Calculated properties

| compound | symmetry | system | functional | remark | result |
|---|---|---|---|---|---|
| wurtzite AlN | P6₃mc, No. 186 | vacancy on the Al sublattice neighboring a S dopant on a N site (VAl–SN), charge 0, spin 1, about Cs symmetry, nucleus: S with 3 Al at 2.25 Å, part of the defect, 2.98 Å from the atom with the most spin | r2SCAN on HSE06 geometries | the isotropic part lacks core polarization | isotropic ³³S hyperfine coupling a 26.3 MHz; axial ³³S hyperfine coupling b (A∥ = a + 2b) 3.15 MHz |
| α-quartz SiO2 | P3221 | Ge on Si's site next to Sn on Si's site, charge -1, spin 1/2, about C1 symmetry, nucleus: O with 1 Si at 1.59 Å and 1 Sn at 1.97 Å, 1.97 Å from the atom with the most spin | HSE06 hybrid DFT | a lower, rearranged state exists | principal ¹⁷O hyperfine value (smallest in size) -32.7 MHz; principal ¹⁷O hyperfine value (middle in size) -32.9 MHz; principal ¹⁷O hyperfine value (largest in size) -49.9 MHz; core-polarization part of the isotropic ¹⁷O hyperfine coupling 3.71 MHz |
| the reaction Ir(CH2CHCH2)(CO)3* + O* → Ir(CH2CHCH2)(CO)2* + CO2* on Ir(211) precovered with 7.7 O per nm² | - | 1.82 nm² cell | r2SCAN+rVV10//rev-vdW-DF2 | the same calculation in rev-vdW-DF2 missed its lab check on clean surfaces' barriers; an adsorbed state may be short-lived; it may split as it lands; the barrier may be too high, as the path starts above the reactants' lowest state; a lower path, on which other bonds change too, may exist | activation barrier from the separately adsorbed reactants 0.91 eV |
| cubic diamond (C) | - | C interstitial neighboring a substitutional S dopant (Cᵢ–S_C), charge +1, spin 1/2, about C1 symmetry, nucleus: C with 4 C at 1.49 to 1.56 Å, 2.22 Å from the atom with the most spin | DD-PBE0 on HSE06 geometries | - | isotropic ¹³C hyperfine coupling a 33.5 MHz; axial ¹³C hyperfine coupling b (A∥ = a + 2b) 3.52 MHz; net spin on the atom (in its Voronoi cell) 0.029 electrons |
| the first transition state in the aqueous oxidation of the Si-H bond of Si-H at a corner of a ten-atom cage cut from silicon and capped with H, as on a (111) face (a cluster model of silicon) by H2O2 with F⁻ | - | 3 further explicit waters, etchant at 1 mol/L, its parts already together, multistep oxidation; at this point: Si-O forms and 2 H transfers | ωB97M-V/SMD//B3LYP-D4 | - | Si-H Wiberg bond order (bond to the leaving group) 0.93; intrinsic atomic orbital charge on the central Si 0.19 e; intrinsic atomic orbital charge on the leaving H -0.11 e; Si-O Wiberg bond order (forming bond) 0.13 |
| amorphous InGaZnO_x (In/Ga/Zn molar ratio 2/1/3) | - | O atom (bonded to 1 In and 3 Zn; 2.57 Å from the defect) at two interstitial H from a split H2 (charge 0; as one H on metal and a hydroxyl; the metals nearest to either H are Zn at 1.7 Å, Zn at 1.8 Å, Zn at 2.2 Å, In at 2.6 Å and In at 2.8 Å) | r2SCAN meta-GGA | such values missed their lab check; a learned potential made the glass | quadrupole coupling C_Q of ¹⁷O -2.12 MHz; field-gradient asymmetry η 0.83 |
| NH₂/W₂N(001) (clean surface, tetragonal β-Mo₂N-type phase) | - | coverage 0.68 per nm², intact | vdW-DF2 | the same calculation in r2SCAN+rVV10 missed its lab check; the surface is metastable, as it has a lower form | adsorption energy (negative if bound) -3.53 eV |
| cubic Y2O3 | Ia-3 | N on O's site next to a vacancy of Y, charge -3, spin 1/2, on the Y site with 6 O at a mean 2.28 Å, about C1 symmetry, nucleus: O with 4 Y at 2.23 to 2.43 Å, 2.87 Å from the atom with the most spin | HSE06 hybrid DFT | - | principal ¹⁷O hyperfine value (smallest in size) -1.34 MHz; principal ¹⁷O hyperfine value (middle in size) -1.41 MHz; principal ¹⁷O hyperfine value (largest in size) -9.69 MHz; core-polarization part of the isotropic ¹⁷O hyperfine coupling 2.10 MHz |
| gaseous Fe(C11H16O2)(CO)3 (C11H16O2 has SMILES CC(C)(C)C(=O)OC1=CC=CCC1) | - | from the crystal with space group P21/c, 4 formula units per primitive cell | rev-vdW-DF2 | - | dipole moment 4.45 D; mean Fe-C bond length 1.949 Å |
| La₂O₃ (0001) (hexagonal, hydroxylated, 10.0 OH/nm²) | - | reaction O-H* + AlMe3 → O-AlMe2* + CH4 (first ligand exchange), 1.20 nm² cell | r2SCAN+rVV10 | this method missed its lab check on barriers; other bonds change too | reverse barrier (from the adsorbed products) 1.92 eV |
| reaction AlH(CH₃)₂* → Al(CH₃)₂* + H* on Al/Ni-terminated NiAl(110) precovered with 3.7 (Cp) per nm² | - | 1.64 nm² cell | optB88-vdW//rev-vdW-DF2 | this method puts whole depositions too far uphill; the layer rearranges into a higher form than its reference, and a lower one may exist; an adsorbed state may be short-lived | reaction energy (each species adsorbed separately) 0.15 eV |
| the reactant complex of the gas-phase protolysis TiF4 + CH3CH2OH → Ti(CH3CH2O)F3 + HF | - | singlet | ωB97X-D3(BJ) | - | Ti-F distance (bond that the reaction breaks) 1.77 Å; Ti-F Mayer bond order (bond that the reaction breaks) 0.91; H-O distance (bond that the reaction breaks) 0.97 Å; H-O Mayer bond order (bond that the reaction breaks) 0.95; Ti-O distance (bond that the reaction forms) 2.24 Å; Ti-O Mayer bond order (bond that the reaction forms) 0.28 |